{"compound": "HfSnSi2O8", "space_group": "I-4m2", "method": "r2SCAN", "calculated electronic band gap [eV]": 3.7}
{"compound": "Co3NiSi8", "space_group": "I4/mmm", "system": "V(Co)^× defect (site 1 of 2), 24-atom host supercell, chemical potentials taken from the elemental phases", "method": "LDA", "remark": "doubtful: it includes the strain energy of another functional's geometry", "E_form [eV]": 3.1}
{"compound": "TaGeSi", "space_group": "Fdd2", "method": "PET-OMat-S (machine-learned potential)", "cell volume per atom [Å³/atom]": 16}
{"compound": "ordered Hf0.75Zr0.25C", "space_group": "Cmmm", "system": "V(Zr)^× defect, 32-atom simulation cell", "method": "PBEsol", "D(E) averaged from about 0.4 eV below to about 0.4 eV above EF [states/eV per atom]": 0.274}